Relaxed structures from a DFT study of Zn2SnO4 (P4122) with Si on 25% of the Sn sites (3.1×10²¹ cm⁻³); periodic array of neutral dopants, at the undoped r2SCAN lattice

They can include metastable forms, forms that only their symmetry keeps from distorting, and reference structures, such as a clean host or a free molecule. Many lattices were held, and may come from another functional.

A doped cell (16 O, 1 Si, 3 Sn and 8 Zn atoms), relaxed in r2SCAN on the undoped crystal's lattice:
28
Lattice="6.133 0 0 0 6.133 0 0 0 8.6148" pbc="T T T"
O 1.759 0.244 0.003
Zn 0 1.364 0
Si 3.066 1.474 0
O 4.395 2.845 0.037
Zn 1.602 4.622 1.02
O 3.135 1.578 1.843
Zn 4.671 0.004 2.089
O 6.028 1.547 2.07
Sn 4.654 3.048 2.089
O 6.038 4.569 2.095
O 3.2 4.567 2.235
Zn 1.551 1.54 3.148
O 4.551 3.178 4.195
Zn 0 4.744 4.307
Sn 3.066 4.686 4.307
O 4.565 6.073 4.26
O 1.582 3.178 4.42
O 1.568 6.073 4.354
Zn 4.582 1.54 5.467
O 2.933 4.567 6.38
Zn 1.462 0.004 6.526
O 0.105 1.547 6.545
Sn 1.479 3.048 6.526
O 0.094 4.569 6.52
O 2.998 1.578 6.772
Zn 4.531 4.622 7.595
O 4.374 0.244 8.612
O 1.738 2.845 8.578
